When the reaction Ru(tmm)(CO)3 → Ru(tmm)(CO)2* + CO* (Ru(tmm)(CO)3 = tricarbonyl(trimethylenemethane)ruthenium) at a full inhibitor layer of octylphosphonic acid (bound by OctPO3H2 → PC8H18O3* + ½ H2; 5.4 per nm²) on bare Cu(111) (1.48 nm² cell, gas at 10 Pa) is calculated with transition-state theory on r2SCAN+rVV10 (remark: not checked against measurements; a surface atom is drawn up, over an unknown barrier; from a constrained structure, not a true saddle; the inhibitors move aside, over an unknown barrier; with estimated vibrations), the log10 of the prefactor of the reaction from the adsorbed state in s⁻¹ at 250 °C is 12.6 and the log10 of the first-order rate constant for reaction of the adsorbed species, in s⁻¹, at 250 °C is -50.0.

When the reaction O-H* + Hf(OiPr)4 → O-Hf(OiPr)3* + iPrOH (Hf(OiPr)4 = tetraisopropoxohafnium) at a full inhibitor layer of (dimethylamino)trimethylsilane (bound by SiMe3(NMe2) + H* → SiC3H9* + C2H7N; 2.5 per nm²) on amorphous HfO2 with 6.7 OH/nm² (lateral cell area: 1.19 nm²) is calculated with HSE06-D3(BJ)//r2SCAN+rVV10 (remark: not checked against measurements; a surface atom is drawn up, over an unknown barrier; one patch of a glass that a learned potential made; the top may be a constrained point on the way into the layer), the ΔE_TS (vs. separated reactants) is 0.18 eV and the inhibitor-induced shift in transition-state energy (inhibited minus uninhibited surface, each at its best site) is 2.88 eV.

When (cyclopentadienyl)tris(dimethylamido)hafnium adsorbed on a full inhibitor layer of octylphosphonic acid (bound by OctPO3H2 → PC8H18O3* + ½ H2; 5.7 per nm²), less one molecule per cell, on bare Ru(0001) surface (lateral cell area: 1.57 nm²) is calculated with r2SCAN+rVV10 (remark: the reference layer relaxed to a lower form), the closest H···H contact between the adsorbed molecule and the inhibitor layer is 2.29 Å, the precursor Hf height above the top non-hydrogen atom of the undisturbed layer is 1.2 Å and the net Bader charge of the adsorbed molecule is 0.01 e.

We ran transition-state theory on r2SCAN+rVV10 on the reaction C2H5S* → C2H4 + SH* at a full inhibitor layer of diethyl disulfide (bound by Et2S2 → 2 C2H5S*; 2.7 per nm²) on bare W(110) surface (lateral cell area: 1.48 nm²) (remark: this method missed its lab check on layers' densities and losses; with estimated vibrations) and found that its log10 of the forward-reaction A-factor (in 1/s) at 250 °C is 13.1 and its base-10 logarithm of the forward rate constant in s⁻¹ at 250 °C is 0.4.

We ran transition-state theory on r2SCAN+rVV10 on the reaction [C4H10O3P]* + Mo(CO)6 → [C4H10O3P]Mo(CO)5* + CO at a full inhibitor layer of butylphosphonic acid (bound by BuPO3H2 → PC4H10O3* + ½ H2; 5.6 per nm²), less one molecule per cell, on bare TiN(100) (1.78 nm² cell, gas at 10 Pa) (remark: not checked against measurements; from a constrained structure, not a true saddle; with estimated vibrations) and found that its base-10 logarithm of the reactive sticking coefficient, 250 °C is -37.5.

We ran transition-state theory on HSE06-D3(BJ)//r2SCAN+rVV10 on the reaction O-H* + Ru(tmm)(CO)3 → O-Ru(CO)3(tmm·H)* (Ru(tmm)(CO)3 = tricarbonyl(trimethylenemethane)ruthenium) at a full inhibitor layer of octylphosphonic acid (bound by OctPO3H2 + OH* → PC8H18O3* + H2O; 4.1 per nm²), less one molecule per cell, on amorphous SiO2 with 4.1 OH/nm² (1.45 nm² surface unit cell, gas-phase pressure of 10 Pa) (remark: not checked against measurements; an unconfirmed saddle; one patch of a glass that a learned potential made; the product can fall back, so it assumes a further step that takes 1 s; the reference layer relaxed to a lower form; the slab has a lower form; with estimated vibrations) and found that its log10 of net reaction events per site per second at 150 °C, disregarding competing reactions is -28.9, its log10 of net reaction events per site per second at 250 °C, disregarding competing reactions is -26.2 and its log10 of net reaction events per site per second at 350 °C, disregarding competing reactions is -24.2.